Calculated properties

## Pd2AuF6 (space group C2/m)
r2SCAN+rVV10 and HSE06 results
static εr: 5

## trigonal CsNO₂ (space group P3₁21, No. 152)
r²SCAN results
static εr: 6

## orthorhombic Ru₂Ge₃ (space group Pbcn, No. 60)
r²SCAN results
static εr: 74

## orthorhombic LiH₂PO₃ (space group Pna2₁, No. 33)
r²SCAN results
static εr: 5

## NiTiTaO6 (space group P42nm)
r2SCAN+U and HSE06 results
static εr: 31

## orthorhombic SmCsGeS₄ (space group P2₁2₁2₁, No. 19)
r2SCAN and r2SCAN+rVV10 results
static εr: 9

## triclinic Na₂HPO₄·H₂O (space group P1̄, No. 2)
r²SCAN results
static εr: 6

## FeTaO4 (space group P2/c)
r2SCAN+U and HSE06 results
static εr: 26

## monoclinic Li₂Cr₂O₇·2H₂O (space group C2/c, No. 15)
r²SCAN results
static εr: 7

## tetragonal CoKO₂ (space group P4/nmm, No. 129)
r2SCAN+U and HSE06 results
static εr: 8

## monoclinic Nb₂Se₉ (space group C2/c, No. 15)
r2SCAN and r2SCAN+rVV10 results
static εr: 12

## monoclinic Ag₂SiF₈ (space group C2/m, No. 12)
r2SCAN and HSE06 results
static εr: 7